DFT results

compound, symmetry, case, functional, remark, result
cubic perovskite STO, -, "La(Sr), site fraction 1/8", rSCAN, doubtful: it includes the strain energy of another functional's geometry, energy of substitution -1.13 eV
ordered Sn0.1Si0.9, No. 82, "Ga(Sn), site fraction 1/4", GFN1-xTB (tight binding), -, calculated widest band gap in the vicinity of the Fermi level 0.355 eV; calculated gap between the highest occupied and lowest unoccupied levels 0.000 eV
Ba3SrSeTe3, No. 38, -, GGA-PBEsol, -, average volume per atom 38.8 Å³ per atom
Sc4ZrRu5, No. 123, "(110) surface, 9.0 Å slab", HISS, -, calculated band gap Eg 0.00 eV
SrAs, No. 187, "V(Sr)× (site 2 of 2), 32-atom simulation cell, As-rich chemical potentials", GGA-PBEsol, -, formation energy E_f 2.10 eV
Cr5Rh, No. 123, -, GGA-PBEsol, doubtful, average volume per atom 11.7 Å³ per atom
MnFeGe, No. 157, "Pb(Ge) (next to 6 Fe and 3 Mn), site fraction 1/9", GGA-PBEsol, -, density of states N(E) averaged over approximately EF ± 0.4 eV 0.771 states/eV per atom; spin polarization near EF -16.34 %; largest on-site spin moment 2.957 Bohr magnetons
Nb2Ru7Al5, No. 10, "Nb(Al)× (next to 6 Al and 8 Ru), 28-atom supercell", LDA, "doubtful: the average over energy may be far from the value at the Fermi level itself, and can even change the other way", density of states N(E) averaged over approximately EF ± 0.4 eV 0.449 states/eV per atom
Zn2SnSe4, No. 82, "Sn-site vanadium, site fraction 1/5", HSE, -, calculated widest band gap in the vicinity of the Fermi level 1.552 eV; calculated gap between the highest occupied and lowest unoccupied levels 1.552 eV; cell spin magnetic moment 1 Bohr magnetons; largest on-site spin moment 1.174 Bohr magnetons
InMn2Rh3, P4/mmm, -, GGA-PBEsol, -, average volume per atom 14.3 Å³ per atom
Nb2PdSi2, No. 127, "Ti(Nb), site fraction 1/12", r²SCAN, -, density of states N(E) averaged over approximately EF ± 0.4 eV 0.525 states/eV per atom
ordered Sb2S0.5Te2.5, -, "P(Te) (site 3 of 3) in a sheet, site fraction 1/10", HISS, doubtful, cell spin magnetic moment 0.500 Bohr magnetons; largest on-site spin moment 0.153 Bohr magnetons
Pb2HgO2Cl2, No. 12, "sheet, 2-layer", HSE03, -, calculated direct band gap 3.308 eV
Zr2Nb2WC5, No. 8, "V(Zr)× (site 1 of 2), 30-atom supercell", r²SCAN, -, mean outward NN displacement Δr around the defect 0.077 angstrom; maximum change in position of a host atom 0.125 angstrom
tavorite LiFeSO4F, P-1, "neutral S vacancy, 32-atom cell, from the pure elements", GGA-PBEsol, doubtful, formation energy E_f 4.72 eV
Zr2Ru3PdSi3, Amm2, "(010) surface, 21.7 Å film", r²SCAN, -, work function φ 3.73 eV
Ti3Ir2Pt, No. 123, -, GGA-PBEsol, -, density of states N(E) averaged over approximately EF ± 0.2 eV 1.001 states/eV per atom; Voigt–Reuss–Hill shear modulus 85.55 GPa; E_VRH 228.9 GPa; elastic constant C11 370.0 GPa; elastic constant C12 157.3 GPa; elastic constant C13 175.9 GPa
oP10-iron tetraboride, -, "P(B) (6-fold site), P doping level: 6.25%", LDA, -, density of states N(E) averaged over approximately EF ± 0.4 eV 0.436 states/eV per atom
CuAl2-type AgIn2, -, "Al(In), Al doping level: 25%", AM05, -, density of states N(E) averaged over approximately EF ± 0.4 eV 0.377 states/eV per atom
Zr3NbSi4C8, No. 6, -, r²SCAN, -, a-axis length 5.671 angstrom; cell parameter along the b axis 3.247 angstrom; unit cell dimension c 11.01 angstrom
In2Ga2S3Se3, No. 5, -, GGA-PBEsol, -, K0 75 GPa
Pt2Cu3, No. 84, -, PET-OMAD-S (machine-learned potential), -, average volume per atom 12.9 Å³ per atom
Ti4Ir3, P63/m, "(0001) surface, 11.0 Å film", r²SCAN+SOC, doubtful: it includes the strain energy of another functional's geometry, E_surf 2.35 J m-2
RuZn6, No. 225, -, BEEF-vdW, -, density of states N(E) averaged over approximately EF ± 0.4 eV 0.352 states/eV per atom